| Crystal | Space group | System | Functional | Result |
|---|---|---|---|---|
| TiCu4Al3 | I4/mmm, tetragonal | - | AM05 | density of states within about 0.2 eV of the Fermi energy 0.564 states/eV per atom |
| WAlSe4 | Cmmm, orthorhombic | - | DFT (PBEsol) | density of states within about 0.2 eV of the Fermi energy 0.701 states/eV per atom |
| TiHfC2 | R-3m, rhombohedral | - | DFT-LDA | density of states within about 0.2 eV of the Fermi energy 0.149 states/eV per atom; Drude ħω_p (rms average over x, y and z) 3.517 eV; in-plane Drude plasma frequency 3.450 eV; ωp ∥ c 3.647 eV; ρ × λ (directional average) 25.98 10⁻¹⁶ Ω m²; (ρλ)_ab 27.68 10⁻¹⁶ Ω m² |
| L12 TiIr3 | Pm-3m | +2% biaxial strain in the (001) plane, other dimensions held | DFT (PBEsol) | density of states within about 0.2 eV of the Fermi energy 0.711 states/eV per atom; mean Fermi speed 4.660 10⁵ m/s; total energy per atom referenced to zero strain 23.69 meV/atom; mean biaxial stress (tension positive) 13.11 GPa |
| Sr2YScAg4Zn2 | C222, orthorhombic | - | OFR2 | density of states within about 0.2 eV of the Fermi energy 0.874 states/eV per atom |
| L12 Pd3Ag | - | -2.25% (001) biaxial strain, out-of-plane dimension fixed | DFT-LDA | density of states within about 0.2 eV of the Fermi energy 1.011 states/eV per atom |
| SrRuP | P4/nmm, tetragonal | - | HISS | density of states within about 0.2 eV of the Fermi energy 0.405 states/eV per atom |
| CdPtSn2O6 | Cmmm, orthorhombic | uniaxial ε_[001] = +1.5%, ε⊥ = 0 | r2SCAN meta-GGA | density of states within about 0.2 eV of the Fermi energy 0.064 states/eV per atom; total energy per atom referenced to zero strain 2.541 meV/atom; applied uniaxial stress (σ > 0 for tension) 4.237 GPa |
| Rh2ZnGe | P4/mmm, tetragonal | - | DFT (PBEsol) | density of states within about 0.2 eV of the Fermi energy 0.376 states/eV per atom; mean Fermi speed 4.519 10⁵ m/s; Voigt–Reuss–Hill shear modulus 56.66 GPa; isotropic Young's modulus in the Voigt–Reuss–Hill (VRH) scheme 155.6 GPa; C11 276.4 GPa; C12 181.4 GPa |
| PdIn2 | R-3m, rhombohedral | constrained to the AgIn2 lattice | DFT-LDA | density of states within about 0.2 eV of the Fermi energy 0.430 states/eV per atom; mean Fermi speed 8.508 10⁵ m/s |
| TiW3 | Immm, orthorhombic | - | r2SCAN+SOC | density of states within about 0.2 eV of the Fermi energy 0.725 states/eV per atom; mean Fermi speed 4.164 10⁵ m/s |
| GeSi3C3Sn | Pmm2, orthorhombic | - | r2SCAN+rVV10 | density of states within about 0.2 eV of the Fermi energy 0.159 states/eV per atom |
| Sr2N2Cl | C2/c, monoclinic | - | HISS | density of states within about 0.2 eV of the Fermi energy 0.126 states/eV per atom |
| BaNiZn | P63/mmc, hexagonal | - | r2SCAN meta-GGA | density of states within about 0.2 eV of the Fermi energy 0.490 states/eV per atom; Drude ħω_p (rms average over x, y and z) 3.803 eV; in-plane Drude plasma frequency 3.985 eV; ωp ∥ c 3.410 eV; ρ × λ (directional average) 19.02 10⁻¹⁶ Ω m²; (ρλ)_ab 17.93 10⁻¹⁶ Ω m² |
| VRuCoSi3 | R3m | - | DFT (PBEsol) | density of states within about 0.2 eV of the Fermi energy 0.717 states/eV per atom; Voigt–Reuss–Hill shear modulus 51.38 GPa; isotropic Young's modulus in the Voigt–Reuss–Hill (VRH) scheme 141.4 GPa; C11 252.4 GPa; C12 172.1 GPa; C13 140.6 GPa |
| PbSi3 | C2/m, monoclinic | - | r2SCAN meta-GGA | density of states within about 0.2 eV of the Fermi energy 0.060 states/eV per atom |